## Ag2CuSn (space group P4/mmm)
MS1 results
DOS near E_F (about ±0.4 eV): 0.286 states/eV per atom

## Ta2WN3 (space group P-6m2), (11-20) surface, 8.7 Å film
DFT-PBEsol results
surface energy per unit area: 2.70 J/m^2

## GdPdAl (space group P-62m), (10-10) slab, 18.5 Å film
DFT-PBEsol results
surface energy per unit area: 1.45 J/m^2

## Li2ZnSiS4 (space group I-4), (100) slab, 13.8 Å film
DFT-HSE06 results
computed E_g^dir: 4.219 eV

## LaAgO (space group P4/nmm), (100) slab, 12.0 Å film
DFT-HSE06 results
remark: doubtful: it includes the strain energy of another functional's geometry
surface energy per unit area: 0.70 J/m^2

## Ni3Se4O10Cl2 (space group C2/m), neutral O-site vacancy (site 1 of 3), 38-atom cell
DFT-r2SCAN results
remark: not the ground state
net spin magnetization integrated over the cell: 12 μB
largest single-site spin moment (m_max): 1.675 μB

## Fe3Ge (space group Fm-3m), Bi substituting for Ge, 1 in 8
DFT-PBEsol results
remark: doubtful: the average over energy may be far from the value at the Fermi level itself, and can even change the other way
DOS near E_F (about ±0.4 eV): 0.864 states/eV per atom
near-E_F spin polarization: -1.83 %

## VPt3 (space group P63/mmc), (0001) slab, 8.9 Å film
TM results
remark: doubtful: it includes the strain energy of another functional's geometry
surface energy per unit area: 2.17 J/m^2

## BaSi4O9 (space group P-6c2)
DFT-HSE06 results
remark: doubtful: it includes the strain energy of another functional's geometry
formation energy from the elements: -3.02 eV per atom

## Ta6PdRhPt4 (space group I4/mmm)
PET-MAD-S 1.6 (machine-learned potential) results
formation energy from the elements: -0.56 eV per atom

## Co7Ge2Si2 (space group P-6m2), neutral Ge interstitial, 33-atom cell
OFR2 results
remark: doubtful
net spin magnetization integrated over the cell: 11.3 μB

## Ti2GeO6 (space group C2/c)
HSEsol results
computed widest gap in the density of states around E_F: 5.671 eV
computed E_LUMO − E_HOMO: 5.671 eV

## CoPt4 (space group I4/m), (110) surface, 8.6 Å film
DFT-PBEsol results
vacuum work function: 5.35 eV

## Cu6InO8 (space group Fm-3m), C atom occupying an O lattice site, 3.12% C
DFT-r2SCAN results
DOS near E_F (about ±0.4 eV): 0.412 states/eV per atom

## MoPd2Au2 (space group P-3m1)
DFT-r2SCAN results
DOS near E_F (about ±0.4 eV): 0.682 states/eV per atom

## Pb3SnSe2Te2 (space group R3m), neutral Te-site vacancy (next to 6 Pb), 32-atom cell, from the pure elements
LAK results
remark: doubtful: it includes the strain energy of another functional's geometry
ΔE_f: 1.64 eV

## MgPb3S4 (space group R-3m)
DFT-PBEsol results
formation energy from the elements: -0.74 eV per atom

## Nb4Te3SeS4 (space group Pm)
HSE06+D3(BJ) results
computed band-gap energy: 0.00 eV

## Ga3Al2P4Sb (space group Cm), (010) slab, 5.9 Å film
DFT-PBEsol results
E_vac − E_VBM: 5.33 eV

## BeZnSiGeAs4 (space group I-4)
DFT-PBEsol results
formation energy from the elements: -0.15 eV per atom

## NbMoCo4 (space group P-3m1)
DFT-HSE06 results
DOS near E_F (about ±0.4 eV): 0.530 states/eV per atom
near-E_F spin polarization: -14.24 %

## Ti2TaFe (space group P4/mmm), (110) surface, 10.5 Å film
r²SCAN+rVV10 results
surface energy per unit area: 2.62 J/m^2

## RhCo4 (space group R-3m), (10-11) slab, 8.8 Å film
DFT-PBEsol results
mean nearest-neighbour distance: 2.392 Å
slab thickness between the outermost nuclei: 7.878 Å
shortest nearest-neighbor distance: 2.332 Å

## In2GaAs3 (space group P21), neutral Ga-on-In antisite (site 2 of 2), 24-atom cell, from the pure elements
AM05 results
remark: doubtful: it includes the strain energy of another functional's geometry
ΔE_f: -0.17 eV